Simulation summary

Task: estimate the r²SCAN result for Y$_{6}$Zn$_{23}$ (Fm$\bar{3}$m).
Answer: ΔE$_{f}$ -0.36 eV/atom

Task: estimate the r²SCAN result for Ti$_{8}$C$_{4}$O$_{3}$ (R$\bar{3}$m).
Answer: ΔE$_{f}$ -1.75 eV/atom

Task: estimate the r2SCAN+U result for Ca2AgMn2V3O12 (I41/acd).
Answer: ΔE$_{f}$ -2.50 eV/atom

Task: estimate the r²SCAN result for Li$_{2}$In$_{3}$SbO$_{8}$ (P4$_{3}$32).
Answer: ΔE$_{f}$ -1.87 eV/atom